First-principles data

| crystal | symmetry | system | theory | remark | result |
|---|---|---|---|---|---|
| Ca3Au4Ge2 | C2/m | - | rMS-RPBEl | - | DOS near EF (about ±0.4 eV) 0.421 states/eV per atom |
| LiAlSi₂O₆ | C222 | neutral O vacancy (VO) (2-fold site), 40 atoms/cell | GAM | - | calculated max. energy gap near EF 4.733 eV; calculated gap between the highest occupied and lowest unoccupied levels 4.733 eV |
| Pb₃SnSe₃Te | P4mm | (110) slab, 6.3 Å thick film | HISS | doubtful: it includes the strain energy of another functional's geometry | specific surface energy 0.1 J/m² |
| Na₂AcSbTe₄ | P2/m | substitutional Br on the Te site (BrTe) (next to 1 Ac, 3 Na and 2 Sb), 1 out of 16 | DFT-HSE06 | doubtful: it includes the strain energy of another functional's geometry | ΔE_sub -0.6 eV |
| IrCoCuAl | - | (110) film, thickness ~8 Å, Ni replacing the outermost Al atoms | DFT-HSE06 | - | DOS near EF (about ±0.2 eV) 0.304 states/eV per atom; spin polarization near the Fermi level -14.56 %; maximum local spin moment 2.213 Bohr magnetons |
| Co₃Pd₅Ni₂ | P3m1 | substitutional Rh on the Co site (RhCo) (site 2 of 3), 11.1% Rh doping | DFT-PBEsol | - | lattice parameter a 2.652 Å; unit-cell edge length c 21.11 Å; average distance from the dopant site to its 12 nearest neighbors 2.622 Å; ΔV/V (per-atom volumes) 0.855 % |
| K5LiSb2 | R-3m | Mg substituting for Li, 1 in 4 | r2SCAN+rVV10 | doubtful | ΔE_sub 1.1 eV |
| MgTl₂SnS₄ | I4̄2m | substitutional Ga on the Sn site (GaSn), 1 out of 4 | DFT-r2SCAN | - | ΔE_sub 0.2 eV |